DFT results

Compound	Symmetry	Case	Method	Remark	Result
Ge4Se3S	P-1	B on Ge's site, an ordered alloy, on the 2i site with 3 Se neighbours at a mean 2.55 Å	r²SCAN+rVV10	-	minimum B–Se interatomic distance in charge state +1 1.95 Å; off-center displacement of B (charge state +1) 1.19 Å; minimum B–Se interatomic distance in charge state -1 2.07 Å; off-center displacement of B (charge state -1) 0.59 Å
monoclinic As2Se3	P21/c	B on Se's site, on the 4e site with 2 As neighbours at a mean 2.41 Å	hybrid DFT (HSE06)	-	minimum B–Se interatomic distance in charge state +1 2.02 Å; off-center displacement of B (charge state +1) 1.85 Å; minimum B–Se interatomic distance in charge state -1 2.01 Å; off-center displacement of B (charge state -1) 2.02 Å
wurtzite cadmium(II) selenide	-	B-for-Cd substitution	hybrid DFT (HSE06)	-	minimum B–Se interatomic distance in charge state +1 2.12 Å; off-center displacement of B (charge state +1) 0.01 Å
GeAsSe	Pnna	B interstitial defect	DD-RSH-CAM	the guest may have taken a host atom's site	minimum B–Se interatomic distance in charge state +1 2.05 Å